DFT results

formula; space group; case; functional; remark; density of states N(E) averaged over approximately EF ± 0.4 eV [states/eV per atom]
ZrTaCo4; F-43m; -; HSE06; doubtful: the average over energy may be far from the value at the Fermi level itself, and can even change the other way; 0.661
FeNiAl2; P4/mmm; Au substituting for Ni, 1 in 8; r²SCAN; -; 0.496